| crystal | case | theory | remark | result |
|---|---|---|---|---|
| a-SiCN:H with 39 at.% H (modeled as Si₃₆N₂₂C₂₈H₅₄) | reaction Si-H + H2 → Si-H + H2 of one molecule with one Si-H bond, at one 1.48 Å bond picked as typical, with the attacked Si bonded to 1 H, 1 N and 2 C, and the leaving H to 1 Si, before the molecule comes | r2SCAN+rVV10 | the glass is a bond-switching model | Bader effective charge of the Si being attacked 2.81 e; Bader effective charge of the departing H atom -0.67 e |
| porous organosilicate glass (SiCOH) with two methyl groups to three Si (modelled as Si27C18O45H54) | reaction Si-O + HF → Si-F + H-O of one molecule with one Si-O bond, at one 1.63 Å bond picked as typical, with the attacked Si bonded to 3 O and 1 C, and the leaving O to 2 Si at an angle of 133° to the bond, in the product | r2SCAN+rVV10 | the glass is a bond-switching model | Bader effective charge of the Si being attacked 3.16 e; Bader effective charge of the departing O atom -1.47 e; Bader charge of the molecule-derived F -0.86 e; Bader charge of the transferred hydrogen 0.66 e |
| non-crystalline SiC hydrogenated to 42 at.% H (cell formula Si₄₀C₄₄H₆₀) | reaction Si-C + H2O → Si-OH + H-C of one molecule with one Si-C bond, at one 1.88 Å bond picked as typical, with the attacked Si bonded to 4 C, and the leaving C to 2 H and 2 Si at angles of 107°, 108° and 111° to the bond, with the molecule beside it, before it reacts | r2SCAN+rVV10 | the glass is a bond-switching model | Bader effective charge of the Si being attacked 2.72 e; Bader effective charge of the departing C atom -1.42 e; Bader charge of the molecule-derived O -1.25 e; Bader charge of the transferred hydrogen 0.60 e |
| a-SiN:H with 20 at.% H (Si₄₄N₆₂H₂₆ model) | reaction Si-H + H2O → Si-OH + H2 of one molecule with one Si-H bond, at one 1.48 Å bond picked as typical, with the attacked Si bonded to H at 1.48, N at 1.73, N at 1.74 and N at 1.81 Å, and the leaving H to 1 Si, in the product | r2SCAN+rVV10 | the glass is a bond-switching model | Bader effective charge of the Si being attacked 3.11 e; Bader charge of the molecule-derived O -1.45 e |
| amorphous SiO2 | reaction Si-O + H2O → Si-OH + H-O of one molecule with one Si-O bond, at one 1.63 Å bond picked as typical, with the attacked Si bonded to 4 O, and the leaving O to 2 Si at an angle of 142° to the bond, at the transition state | r2SCAN+rVV10 | a learned potential made the glass | Bader effective charge of the Si being attacked 3.26 e; Bader effective charge of the departing O atom -1.53 e; Bader charge of the molecule-derived O -1.39 e; Bader charge of the transferred hydrogen 0.68 e |
| amorphous Si₄₀O₄₀N₁₈C₁₀H₁₄ cell representing SiOCN with 11 at.% H | reaction Si-O + HF → Si-F + H-O of one molecule with one Si-O bond, unreacted host alone, at one 1.63 Å bond selected for a low saddle-point energy, between the attacked Si (bonded to 4 O) and the leaving O (bonded to 2 Si, bond angle 144°) | r2SCAN+rVV10 | the glass is a bond-switching model | Bader effective charge of the Si being attacked 3.26 e; Bader effective charge of the departing O atom -1.63 e |
| organosilicate glass (SiCOH) with one methyl group to three Si (modelled as Si30C10O55H30) | reaction Si-O + HF → Si-F + H-O of one molecule with one Si-O bond, at one 1.63 Å bond picked for a low transition state, with the attacked Si bonded to 4 O, and the leaving O to 2 Si at an angle of 127° to the bond, in the product | r2SCAN+rVV10 | the glass is a bond-switching model | Bader effective charge of the Si being attacked 3.28 e; Bader effective charge of the departing O atom -1.49 e; Bader charge of the molecule-derived F -0.85 e; Bader charge of the transferred hydrogen 0.68 e |
| organosilicate glass (SiCOH) with CH2 as a quarter of its bridges (modelled as Si32C16O48H32) | reaction Si-O + HF → Si-F + H-O of one molecule with one Si-O bond, at one 1.63 Å bond picked as typical, with the attacked Si bonded to 4 O, and the leaving O to 2 Si at an angle of 144° to the bond, at the transition state | r2SCAN+rVV10 | the glass is a bond-switching model; the highest of 2 saddles | Bader effective charge of the Si being attacked 3.28 e; Bader effective charge of the departing O atom -1.48 e; Bader charge of the molecule-derived F -0.86 e; Bader charge of the transferred hydrogen 0.66 e |
| organosilicate glass (SiCOH) with one methyl group to each Si (modelled as Si22C22O33H66) | reaction Si-O + H2O → Si-OH + H-O of one molecule with one Si-O bond, at one 1.65 Å bond picked for a low transition state and for a low product, with the attacked Si bonded to 3 O and 1 C, and the leaving O to 2 Si at an angle of 128° to the bond, at the transition state | r2SCAN+rVV10 | the glass is a bond-switching model | Bader effective charge of the Si being attacked 3.14 e; Bader effective charge of the departing O atom -1.55 e; Bader charge of the molecule-derived O -1.43 e; Bader charge of the transferred hydrogen 0.66 e |